Relaxed structures from a DFT study of an In vacancy near the interface of Al2O3 on In-terminated InP(001)

They can include metastable forms and reference structures, such as a clean host or a free molecule. Learned potentials proposed many of the starting structures, and made any amorphous part.

A periodic cell (Al58H2In55O98P48, charge -3), relaxed in r2SCAN:
261
Lattice="11.8136 0 0 0 11.8136 0 0.3338 0.4991 31.6408" pbc="T T T"
In 0.518 0.139 0.078
In 8.972 3.057 0.129
O 7.863 10.83 0.115
In 11.5 6.285 0.161
In 2.759 3.305 0.251
In 6.045 0.034 0.436
In 8.904 9.212 0.907
In 2.926 9.073 0.976
P 4.506 4.765 1.55
P 7.398 1.78 1.688
P 10.265 4.641 1.691
P 1.525 1.709 1.834
P 1.343 7.406 1.832
P 7.286 7.481 1.772
P 10.629 10.771 1.844
P 4.522 10.627 2.04
In 8.94 0.292 3.208
In 11.781 3.181 3.212
In 5.871 3.266 3.156
In 3.031 6.062 3.24
In 8.815 6.075 3.271
In 11.833 9.099 3.322
In 2.936 0.302 3.42
In 5.939 8.975 3.397
P 4.511 1.763 4.744
P 1.512 4.602 4.693
P 10.333 7.569 4.713
P 7.474 10.557 4.686
P 10.326 1.753 4.765
P 7.347 4.622 4.753
P 4.383 7.564 4.804
P 1.509 10.529 4.818
In 5.957 0.198 6.207
In 11.784 0.212 6.248
In 11.845 6.101 6.199
In 8.888 9.064 6.232
In 2.963 3.156 6.251
In 8.831 3.169 6.279
In 5.894 6.089 6.279
In 2.948 9.057 6.334
P 1.483 1.667 7.691
P 7.377 1.663 7.734
P 4.421 4.612 7.738
P 10.35 4.654 7.684
P 1.461 7.547 7.743
P 7.388 7.601 7.686
P 10.321 10.539 7.726
P 4.463 10.562 7.701
In 2.948 0.192 9.224
In 11.81 3.149 9.189
In 8.868 6.124 9.195
In 11.787 9.044 9.235
In 5.907 9.055 9.214
In 8.827 0.176 9.266
In 5.878 3.118 9.256
In 2.937 6.056 9.262
P 10.334 1.687 10.648
P 7.387 4.641 10.64
P 4.392 1.66 10.72
P 1.47 4.556 10.705
P 4.46 7.536 10.655
P 10.311 7.568 10.704
P 1.466 10.516 10.653
P 7.316 10.53 10.72
In 2.961 9.004 12.133
In 11.816 0.222 12.175
In 8.857 3.174 12.152
In 5.922 6.066 12.215
In 11.803 6.051 12.19
In 8.796 9.035 12.211
In 2.881 3.052 12.308
In 5.791 11.961 12.288
P 7.353 1.721 13.573
P 1.469 7.549 13.575
P 10.274 10.567 13.551
P 4.412 4.609 13.662
P 10.348 4.576 13.666
P 7.365 7.545 13.724
P 4.205 10.526 13.693
P 1.512 1.475 13.768
In 0.168 9.286 15.041
In 8.869 0.288 15.063
In 11.846 3.03 15.142
In 2.911 6.117 15.138
In 5.772 9.104 15.072
In 5.808 3.034 15.161
In 9.006 6.132 15.211
In 2.269 11.21 15.623
P 4.455 1.188 16.391
P 7.215 10.716 16.415
P 1.555 4.554 16.55
P 7.39 4.562 16.595
P 10.642 7.643 16.589
P 10.401 1.528 16.673
P 4.366 7.634 16.702
In 8.854 9.135 17.404
In 3.044 2.816 17.605
P 2.942 9.235 17.645
In 6.298 6.449 17.911
In 8.786 2.897 18.066
In 11.242 5.154 18.083
O 1.686 8.381 18.114
In 0.658 12.024 18.156
In 6.01 0.352 18.336
O 7.356 8.085 18.56
O 1.516 2.026 18.824
O 3.516 9.829 18.957
O 7.704 1.321 19.134
O 4.436 3.25 19.144
O 8.703 10.207 19.275
H 9.292 3.702 19.516
O 3.456 5.977 19.619
Al 0.894 8.273 19.68
O 4.293 0.633 19.767
O 0.697 4.546 19.927
Al 4.638 4.772 19.933
O 6.128 5.765 19.943
O 11.252 9.198 19.895
Al 7.265 9.28 19.868
O 5.893 10.354 19.974
Al 10.116 10.649 20.243
O 11.627 11.654 20.157
Al 1.131 2.892 20.259
Al 4.202 10.783 20.297
Al 4.356 2.181 20.712
O 11.844 7.038 20.71
Al 7.94 1.401 20.913
O 2.255 8.312 20.882
O 11.418 2.421 21.045
O 6.227 2.162 21.147
Al 3.143 6.808 21.06
O 9.527 0.464 21.282
O 2.609 2.897 21.259
Al 0.49 5.494 21.335
O 7.216 8.199 21.354
Al 6.23 6.695 21.468
Al 10.885 8.394 21.528
O 4.76 4.031 21.566
O 9.539 9.639 21.639
Al 11.397 0.727 21.704
O 8.509 3.048 21.749
O 3.181 10.611 21.852
Al 10.256 3.251 22.117
Al 6.689 3.677 22.104
O 2.158 5.669 22.095
O 4.571 6.951 22.091
O 7.319 11.99 22.183
O 10.913 4.923 22.324
O 4.263 1.115 22.358
Al 2.141 9.239 22.426
Al 3.093 4.08 22.546
O 6.919 5.452 22.548
O 1.225 0.89 22.554
O 9.828 7.42 22.626
O 0.333 9.119 22.613
Al 8.429 8.616 22.679
Al 5.941 1.094 22.794
Al 8.958 11.544 22.971
Al 2.83 12.072 22.982
O 10.839 11.53 23.214
O 10.966 2.439 23.526
O 6.454 2.715 23.585
Al 10.238 6.017 23.587
O 1.625 3.746 23.741
O 2.845 8.112 23.658
O 4.149 4.767 23.849
Al 1.005 2.066 23.919
Al 3.817 6.583 23.889
O 8.529 10.023 23.871
Al 11.801 10.29 23.931
O 7.594 7.745 24.039
O 1.828 10.389 24.14
O 8.823 1.137 24.161
Al 7.208 6.051 24.224
O 8.925 5.237 24.445
O 2.779 1.215 24.535
O 6.129 0.471 24.6
O 11.698 6.379 24.555
Al 7.316 1.769 24.772
Al 1.175 5.124 24.822
O 5.293 6.889 24.814
Al 10.278 1.693 25.089
Al 2.405 8.993 25.129
Al 5.032 4.551 25.349
O 2.597 5.996 25.343
Al 8.169 9.001 25.286
O 12.064 1.457 25.408
O 6.765 4.81 25.417
O 11.016 9.617 25.367
O 6.363 9.615 25.592
O 9.453 7.653 25.754
Al 11.361 7.799 25.822
Al 8.493 4.17 25.892
Al 3.686 1.404 26.034
O 10.179 3.359 26.016
Al 5.411 8.199 26.003
O 4.599 2.979 26.118
Al 6.084 11.29 26.059
O 7.794 2.536 26.234
O 1.254 8.356 26.295
O 3.726 8.792 26.268
O 1.038 4.319 26.425
O 9.734 0.514 26.507
Al 10.28 10.562 26.846
O 4.569 11.842 26.761
O 8.6 9.775 26.889
Al 0.766 1.008 26.982
O 4.497 5.351 26.966
Al 2.62 5.131 27.095
Al 11.425 3.624 27.232
O 11.111 6.58 27.174
Al 9.344 6.687 27.218
O 6.573 7.493 27.21
O 12.075 11.206 27.22
O 2.403 1.469 27.304
O 8.641 5.101 27.431
O 6.938 12.123 27.422
Al 8.419 1.336 27.586
Al 2.605 8.136 27.659
Al 4.807 3.675 27.865
O 11.564 2.029 28.046
O 1.939 6.478 28.061
Al 5.557 6.359 28.212
Al 7.681 8.904 28.237
O 3.07 3.84 28.348
O 10.831 9.453 28.4
Al 12.107 6.18 28.534
O 4.169 7.601 28.459
Al 5.386 12.211 28.529
O 4.888 2.117 28.626
O 6.154 4.662 28.609
O 8.856 7.512 28.644
O 6.117 9.713 28.633
Al 0.428 10.394 28.747
O 8.552 2.728 28.751
O 11.693 4.475 28.808
O 2.024 9.56 28.8
Al 3.07 1.964 28.934
Al 7.88 4.306 28.891
O 9.214 12.183 29.061
O 3.693 11.983 29.345
Al 10.685 1.248 29.406
Al 5.175 8.575 29.537
Al 10.03 8.434 29.664
O 8.507 9.588 29.744
O 11.508 7.155 29.794
O 6.095 7.1 29.904
Al 3.032 10.525 29.947
O 11.815 11.734 29.88
Al 8.042 11.245 29.993
O 6.441 12.063 30.018
O 1.748 2.19 30.138
Al 0.573 3.525 30.167
O 8.114 4.87 30.602
O 10.917 2.515 30.709
O 4.168 9.38 30.687
H 4.276 2.987 30.89
O 1.283 4.763 31.201
O 10.348 8.427 31.425
O 2.104 10.83 31.401
In 6.77 6.229 31.637

A periodic cell (Al58H2In55O98P48, charge -2, net moment 1 μB), relaxed in r2SCAN:
261
Lattice="11.8136 0 0 0 11.8136 0 0.3338 0.4991 31.6408" pbc="T T T"
In 0.457 0.168 0.004
O 7.908 10.85 0.075
In 9.011 3.121 0.205
In 11.489 6.311 0.186
In 2.74 3.391 0.321
In 6.1 0.048 0.433
In 2.907 9.107 0.963
In 8.911 9.232 0.957
P 4.459 4.846 1.629
P 7.414 1.806 1.73
P 1.501 1.708 1.816
P 10.291 4.688 1.77
P 7.251 7.552 1.813
P 1.337 7.444 1.875
P 10.637 10.803 1.881
P 4.534 10.651 2.025
In 11.82 3.201 3.241
In 5.853 3.322 3.153
In 8.953 0.316 3.251
In 3.005 6.077 3.304
In 8.787 6.147 3.279
In 2.957 0.337 3.396
In 5.98 9.044 3.431
In 11.843 9.136 3.361
P 4.532 1.779 4.778
P 10.37 1.77 4.812
P 1.51 4.615 4.785
P 7.374 4.64 4.789
P 4.419 7.599 4.842
P 10.351 7.586 4.771
P 7.495 10.61 4.779
P 1.563 10.559 4.856
In 5.987 0.247 6.256
In 11.847 0.242 6.274
In 3.005 3.173 6.282
In 8.881 3.204 6.299
In 5.939 6.127 6.295
In 11.858 6.118 6.25
In 8.92 9.089 6.271
In 3.013 9.082 6.361
P 1.549 1.683 7.775
P 7.457 1.679 7.792
P 4.478 4.632 7.783
P 10.409 4.646 7.777
P 1.526 7.556 7.783
P 7.448 7.605 7.768
P 10.41 10.534 7.765
P 4.539 10.563 7.781
In 3.015 0.181 9.26
In 8.937 0.179 9.27
In 5.961 3.148 9.253
In 11.893 3.162 9.274
In 3.004 6.079 9.285
In 8.961 6.148 9.254
In 11.871 9.038 9.259
In 5.995 9.07 9.292
P 4.502 1.649 10.735
P 10.476 1.608 10.739
P 7.486 4.629 10.68
P 4.49 7.565 10.74
P 1.541 10.498 10.73
P 1.538 4.622 10.818
P 10.438 7.575 10.794
P 7.518 10.493 10.792
In 8.976 3.131 12.116
In 6.035 6.101 12.176
In 2.967 9 12.239
In 6.003 11.992 12.211
In 3.002 3.061 12.255
In 11.92 6.144 12.35
In 11.849 11.864 12.304
In 9.056 9.084 12.358
P 7.547 1.668 13.611
P 4.576 4.559 13.601
P 4.527 10.433 13.613
P 10.434 4.536 13.679
P 7.501 7.535 13.706
P 1.597 1.491 13.761
P 1.594 7.591 13.9
P 10.628 10.342 13.937
In 9.006 11.934 15.04
In 11.88 3.007 15.139
In 6.061 3.127 15.074
In 8.918 5.963 15.146
In 3.295 6.122 15.13
In 5.916 8.953 15.171
In 3.132 11.791 15.228
In 0.684 8.626 16.178
P 1.753 4.459 16.387
P 4.79 1.42 16.459
P 7.365 10.636 16.475
P 10.358 1.605 16.671
P 7.394 4.572 16.694
P 4.335 7.749 16.739
P 10.41 7.199 16.821
P 1.917 10.678 17.348
In 8.861 9.002 17.639
In 3.108 2.754 17.666
In 6.159 6.498 17.884
In 0.449 5.726 18.074
In 8.808 3.001 18.162
O 1.212 7.663 18.189
In 12.005 0.491 18.265
In 6.115 12.088 18.395
O 7.282 8.055 18.654
O 2.741 10.307 18.679
O 1.459 2.066 18.796
O 7.77 1.4 19.15
O 4.442 3.282 19.152
H 9.662 4.017 19.28
O 8.506 10.252 19.407
O 3.33 5.917 19.625
O 4.252 0.7 19.66
Al 0.79 8.309 19.719
O 5.536 10.235 19.736
O 0.62 4.65 19.89
O 6.041 5.811 19.934
Al 7.031 9.292 19.895
O 11.12 9.251 19.903
Al 4.582 4.797 19.958
Al 3.854 10.845 20.047
Al 1.072 2.962 20.233
O 11.493 11.717 20.201
Al 9.976 10.704 20.335
Al 4.335 2.195 20.707
O 11.757 7.096 20.79
O 2.222 8.36 20.827
O 11.342 2.493 20.947
Al 7.894 1.431 20.952
Al 3.061 6.825 21.038
O 6.186 2.158 21.118
O 2.547 2.958 21.207
O 9.458 0.511 21.338
Al 0.406 5.548 21.379
O 7.07 8.273 21.398
Al 6.15 6.716 21.479
O 4.714 4.015 21.568
Al 10.792 8.441 21.574
O 8.45 3.097 21.674
O 9.463 9.697 21.723
O 3.023 10.67 21.709
Al 11.295 0.843 21.811
Al 10.187 3.295 22.073
Al 6.61 3.686 22.101
O 2.078 5.689 22.082
O 4.486 6.939 22.069
O 7.232 11.937 22.117
O 4.201 1.116 22.298
O 10.843 4.942 22.33
Al 2.083 9.273 22.395
O 1.176 0.932 22.511
Al 3.027 4.102 22.544
O 6.845 5.461 22.532
O 9.729 7.443 22.622
O 0.279 9.157 22.597
Al 8.326 8.637 22.715
Al 5.874 1.055 22.778
Al 2.761 12.076 22.929
Al 8.877 11.512 22.994
O 10.77 11.534 23.255
O 10.919 2.324 23.375
O 6.394 2.683 23.549
Al 10.165 6.058 23.605
O 2.796 8.136 23.618
O 1.554 3.762 23.714
O 4.091 4.771 23.835
Al 1.017 2.061 23.921
Al 3.755 6.594 23.907
O 8.427 10.024 23.916
Al 11.759 10.303 23.945
O 7.526 7.731 24.047
O 8.728 1.156 24.105
O 1.808 10.422 24.085
Al 7.137 6.042 24.224
O 8.857 5.216 24.387
O 2.736 1.244 24.482
O 11.658 6.388 24.525
O 6.061 0.437 24.554
Al 7.227 1.755 24.773
Al 1.129 5.137 24.828
O 5.237 6.874 24.825
Al 10.236 1.633 25.011
Al 2.373 9.018 25.102
Al 4.981 4.542 25.34
O 2.56 6.006 25.331
Al 8.102 8.965 25.321
O 12.023 1.434 25.358
O 6.72 4.767 25.378
O 10.976 9.595 25.355
O 6.304 9.577 25.605
O 9.424 7.609 25.718
Al 8.473 4.131 25.822
Al 11.335 7.798 25.817
O 10.167 3.326 25.884
Al 3.627 1.395 26.014
Al 6.001 11.253 26.024
O 4.568 2.951 26.082
Al 5.354 8.168 26.06
O 7.755 2.511 26.222
O 3.681 8.818 26.235
O 1.226 8.358 26.252
O 9.688 0.451 26.399
O 1.001 4.312 26.404
O 4.496 11.819 26.715
O 8.568 9.724 26.902
Al 10.24 10.527 26.861
Al 0.696 1.003 26.965
O 4.483 5.319 26.965
Al 2.592 5.116 27.112
Al 11.357 3.623 27.189
O 11.102 6.582 27.161
Al 9.332 6.655 27.202
O 6.596 7.438 27.177
O 12.02 11.194 27.201
O 2.342 1.461 27.272
O 8.695 5.032 27.356
O 6.872 12.096 27.358
Al 8.405 1.225 27.498
Al 2.566 8.143 27.636
Al 4.806 3.636 27.842
O 11.486 2.03 27.983
O 1.909 6.479 28.052
Al 5.6 6.294 28.199
O 3.059 3.814 28.318
Al 7.657 8.839 28.253
O 4.177 7.591 28.354
O 10.798 9.436 28.406
O 6.239 4.562 28.509
Al 12.077 6.171 28.542
Al 5.349 12.177 28.522
O 4.854 2.081 28.603
O 8.791 2.609 28.641
O 8.85 7.462 28.636
O 6.093 9.655 28.628
Al 7.988 4.169 28.799
O 11.675 4.46 28.773
O 1.962 9.561 28.772
Al 0.359 10.433 28.765
Al 3.028 1.948 28.911
O 9.163 12.052 28.945
Al 10.49 1.361 29.342
O 3.66 11.951 29.311
Al 5.139 8.511 29.526
Al 10.007 8.405 29.68
O 11.467 7.128 29.808
O 8.459 9.511 29.764
O 11.696 11.804 29.84
O 6.046 7.016 29.869
Al 2.989 10.497 29.92
Al 8.02 11.179 29.971
O 6.432 12.034 29.996
O 1.709 2.183 30.103
Al 0.547 3.527 30.159
O 8.298 4.742 30.438
O 10.883 2.536 30.708
O 4.106 9.327 30.653
H 4.21 3.119 30.871
O 1.245 4.777 31.191
O 10.357 8.46 31.44
O 2.053 10.835 31.363
In 6.904 6.118 31.578

A periodic cell (Al58H2In55O98P48, charge -2, net moment 1 μB), relaxed in r2SCAN:
261
Lattice="11.8136 0 0 0 11.8136 0 0.3338 0.4991 31.6408" pbc="T T T"
In 6.429 5.723 0.001
In 0.506 0.134 0.083
In 8.964 3.053 0.141
O 7.857 10.828 0.118
In 11.491 6.278 0.167
In 2.749 3.296 0.254
In 6.035 0.025 0.437
In 8.889 9.203 0.91
In 2.913 9.066 0.975
P 4.497 4.751 1.556
P 7.388 1.768 1.695
P 10.258 4.633 1.701
P 1.516 1.698 1.839
P 1.334 7.396 1.838
P 7.276 7.469 1.781
P 10.619 10.755 1.851
P 4.513 10.614 2.043
In 8.926 0.273 3.211
In 5.858 3.248 3.16
In 11.766 3.163 3.217
In 3.016 6.044 3.242
In 8.801 6.058 3.278
In 11.818 9.08 3.328
In 2.923 0.283 3.422
In 5.923 8.958 3.4
P 1.497 4.582 4.7
P 10.32 7.546 4.724
P 7.46 10.536 4.694
P 4.497 1.742 4.752
P 10.313 1.73 4.771
P 7.334 4.601 4.762
P 4.369 7.543 4.81
P 1.496 10.508 4.825
In 5.939 0.171 6.209
In 11.767 0.185 6.249
In 11.825 6.07 6.205
In 8.87 9.037 6.235
In 2.944 3.131 6.252
In 8.813 3.14 6.28
In 5.875 6.064 6.28
In 2.931 9.03 6.336
P 1.467 1.637 7.699
P 7.362 1.633 7.744
P 4.402 4.585 7.745
P 10.333 4.616 7.698
P 7.369 7.572 7.695
P 4.447 10.532 7.712
P 10.306 10.508 7.734
P 1.445 7.515 7.75
In 2.928 0.159 9.224
In 11.79 3.104 9.196
In 8.84 6.085 9.193
In 5.886 9.021 9.218
In 11.769 9.008 9.231
In 5.856 3.086 9.251
In 2.916 6.023 9.264
In 8.808 11.951 9.265
P 4.373 1.627 10.727
P 10.323 1.63 10.666
P 1.451 4.516 10.717
P 7.352 4.609 10.653
P 4.435 7.504 10.669
P 10.293 7.523 10.701
P 1.451 10.474 10.66
P 7.296 10.493 10.733
In 8.831 3.127 12.128
In 2.942 8.972 12.142
In 5.881 6.028 12.222
In 11.779 6.01 12.182
In 8.78 8.983 12.196
In 11.797 11.963 12.187
In 2.858 3.01 12.305
In 5.768 11.926 12.283
P 7.338 1.681 13.573
P 1.441 7.508 13.584
P 10.271 10.466 13.578
P 10.314 4.53 13.655
P 4.367 4.575 13.694
P 7.334 7.513 13.728
P 4.189 10.493 13.712
P 1.5 1.419 13.775
In 8.849 12.025 15.02
In 11.776 2.941 15.093
In 5.797 3.001 15.148
In 5.762 9.08 15.084
In 0.193 9.228 15.093
In 2.879 6.109 15.152
In 8.939 6.068 15.175
In 2.284 11.189 15.641
P 4.472 1.174 16.407
P 7.227 10.676 16.435
P 1.502 4.464 16.51
P 10.41 1.405 16.633
P 7.337 4.554 16.611
P 10.588 7.505 16.625
P 4.344 7.615 16.715
In 8.861 9.098 17.444
In 3.05 2.777 17.629
P 2.953 9.236 17.663
In 8.813 2.854 17.925
In 6.279 6.467 17.933
In 11.519 5.328 18.144
O 1.683 8.394 18.132
In 0.696 12 18.196
In 6.049 0.37 18.354
O 7.342 8.096 18.593
H 9.976 4.158 18.672
O 1.498 2.044 18.835
O 3.542 9.82 18.973
O 7.772 1.424 19.122
O 4.428 3.28 19.145
O 8.708 10.23 19.278
O 3.445 6.005 19.631
Al 0.904 8.312 19.707
O 4.292 0.665 19.755
O 0.717 4.583 19.95
Al 4.625 4.798 19.944
O 11.244 9.214 19.896
Al 7.267 9.312 19.887
O 6.124 5.781 19.954
O 5.914 10.418 19.966
O 11.642 11.667 20.179
Al 1.136 2.908 20.275
Al 10.121 10.675 20.255
Al 4.208 10.816 20.298
Al 4.368 2.206 20.716
O 11.851 7.057 20.713
Al 7.968 1.439 20.914
O 2.261 8.344 20.9
O 11.409 2.453 21.026
O 6.245 2.182 21.124
Al 3.15 6.842 21.077
O 9.541 0.488 21.278
O 2.614 2.929 21.261
Al 0.506 5.528 21.376
O 7.208 8.232 21.364
Al 6.233 6.721 21.48
Al 10.882 8.418 21.538
O 8.544 3.108 21.642
O 4.768 4.041 21.567
O 9.535 9.664 21.645
Al 11.401 0.758 21.721
O 3.191 10.642 21.852
Al 10.27 3.282 22.124
Al 6.687 3.707 22.082
O 2.17 5.696 22.11
O 4.578 6.973 22.099
O 7.336 12.013 22.162
O 4.28 1.145 22.349
O 10.922 4.95 22.335
Al 2.147 9.273 22.447
O 1.236 0.924 22.546
O 6.926 5.471 22.544
Al 3.098 4.099 22.564
O 9.826 7.438 22.623
O 0.334 9.139 22.614
Al 8.428 8.636 22.69
Al 5.96 1.11 22.788
Al 8.966 11.555 22.971
Al 2.842 12.106 22.976
O 10.846 11.545 23.213
O 10.976 2.442 23.511
O 6.499 2.729 23.555
Al 10.235 6.046 23.604
O 1.624 3.769 23.742
O 2.852 8.134 23.665
Al 1.021 2.082 23.93
O 4.16 4.785 23.852
Al 3.816 6.601 23.909
O 8.528 10.041 23.877
Al 11.801 10.305 23.939
O 7.597 7.758 24.041
O 8.832 1.162 24.143
O 1.831 10.405 24.136
Al 7.206 6.064 24.23
O 8.924 5.244 24.439
O 2.784 1.246 24.527
O 6.139 0.489 24.584
O 11.704 6.399 24.556
Al 7.327 1.785 24.768
Al 1.175 5.142 24.836
O 5.298 6.901 24.823
Al 10.283 1.704 25.09
Al 2.411 9.013 25.14
O 2.603 6.01 25.345
Al 8.17 9.013 25.294
O 12.068 1.463 25.406
Al 5.033 4.576 25.362
O 6.767 4.818 25.416
O 11.017 9.629 25.37
O 6.364 9.628 25.589
O 9.458 7.658 25.75
Al 11.366 7.817 25.833
Al 8.497 4.18 25.893
Al 3.685 1.425 26.038
O 10.188 3.372 26.004
Al 5.415 8.213 26.016
Al 6.083 11.306 26.048
O 4.603 2.996 26.115
O 7.801 2.546 26.23
O 1.258 8.372 26.298
O 3.73 8.807 26.275
O 1.042 4.331 26.43
O 9.73 0.522 26.496
O 4.566 11.855 26.745
O 8.603 9.781 26.893
Al 10.28 10.573 26.855
Al 0.762 1.019 26.988
O 4.499 5.364 26.974
Al 2.624 5.14 27.109
Al 11.423 3.637 27.236
O 11.116 6.591 27.176
Al 9.349 6.696 27.22
O 6.58 7.502 27.213
O 12.071 11.217 27.224
O 2.4 1.484 27.303
O 8.649 5.107 27.431
O 6.934 12.134 27.412
Al 8.419 1.341 27.584
Al 2.609 8.149 27.668
Al 4.812 3.684 27.87
O 11.555 2.039 28.044
O 1.941 6.49 28.064
Al 5.565 6.369 28.22
Al 7.685 8.909 28.244
O 3.075 3.849 28.353
O 10.833 9.458 28.402
Al 12.11 6.19 28.54
O 4.176 7.612 28.459
Al 5.387 12.216 28.527
O 4.888 2.122 28.619
O 6.162 4.669 28.607
O 8.86 7.517 28.647
O 6.12 9.719 28.636
O 8.562 2.732 28.745
O 11.694 4.485 28.811
O 2.025 9.57 28.801
Al 0.427 10.402 28.752
Al 3.07 1.972 28.938
Al 7.887 4.31 28.894
O 9.211 12.183 29.053
O 3.693 11.988 29.34
Al 10.676 1.258 29.407
Al 5.179 8.584 29.544
Al 10.033 8.437 29.67
O 8.511 9.592 29.748
O 11.514 7.165 29.8
O 6.097 7.105 29.909
Al 3.033 10.533 29.95
O 11.807 11.742 29.882
Al 8.042 11.249 29.996
O 6.443 12.07 30.015
O 1.742 2.196 30.136
Al 0.565 3.529 30.173
O 8.111 4.866 30.608
O 10.908 2.52 30.711
O 4.168 9.387 30.69
H 4.264 2.977 30.89
O 1.276 4.764 31.209
O 10.335 8.415 31.433
O 2.098 10.832 31.4
